According to ωB97M-V//ωB97X-D3(BJ), the gas-phase dissociation MoO2(NH2)(iPr-amd) → MoO2(iPr-amd) + NH2 (iPr-amd: N,N'-diisopropylacetamidinato) (remark: not checked against measurements) has a dissociation energy at 0 K of 2.67 eV. According to r²SCAN-D4//ωB97X-D3(BJ), the gas-phase dissociation Pd(OH)(hfac) → Pd(hfac) + OH (hfac: hexafluoroacetylacetonato) (remark: not checked against measurements) has a dissociation energy at 0 K of 2.59 eV. At the ωB97M-V//ωB97X-D3(BJ) level, the gas-phase dissociation LaPhCl2 → LaPhCl + Cl (remark: not checked against measurements) shows a dissociation energy at 0 K of 5.42 eV. According to r²SCAN-D4//ωB97X-D3(BJ), the gas-phase dissociation CrO2(OEt)2 → CrO2(OEt) + OEt (remark: not checked against measurements; the double hybrid and the other functionals disagree; a structure keeps a stray imaginary mode) has a dissociation energy at 0 K of 3.32 eV. At the B2GP-PLYP-D3(BJ)//ωB97X-D3(BJ) level, the gas-phase dissociation W(CO)4(NMe3) → W(CO)4 + NMe3 (remark: not checked against measurements) shows a dissociation energy at 0 K of 1.96 eV. According to r²SCAN-D4//ωB97X-D3(BJ), the gas-phase dissociation Zr(OMe)4(NCMe) → Zr(OMe)4 + MeCN (NCMe: acetonitrile) (remark: not checked against measurements) has a dissociation energy at 0 K of 0.31 eV. According to ωB97M-V//ωB97X-D3(BJ), the gas-phase dissociation Te(NHMe)(NEtMe) → Te(NEtMe) + NHMe (remark: not checked against measurements) has a dissociation energy at 0 K of 1.97 eV. According to PBE0-D3(BJ)//ωB97X-D3(BJ), the gas-phase dissociation Ti(CH2Ph)Cl3 → Ti(CH2Ph)Cl2 + Cl (remark: not checked against measurements) has a dissociation energy at 0 K of 3.82 eV. According to ωB97M-V//ωB97X-D3(BJ), the gas-phase dissociation TeCl(OtBu) → Te(OtBu) + Cl (remark: not checked against measurements) has a dissociation energy at 0 K of 2.73 eV. At the PBE0-D3(BJ)//ωB97X-D3(BJ) level, gas-phase Pd(OH)(Me-amd) → Pd(OH) + Me-amd (Me-amd: N,N'-dimethylacetamidinato) (remark: not checked against measurements) shows a dissociation energy at 0 K of 2.71 eV. At the B2GP-PLYP-D3(BJ)//ωB97X-D3(BJ) level, the gas-phase dissociation VCl3(NHtBu) → VCl3 + NHtBu (remark: not checked against measurements; spin-contaminated) shows a dissociation energy at 0 K of 2.54 eV. At the r²SCAN-D4//ωB97X-D3(BJ) level, the gas-phase dissociation Sc(NEtMe)2(OH) → Sc(NEtMe)(OH) + NEtMe (remark: not checked against measurements) shows a dissociation energy at 0 K of 3.47 eV.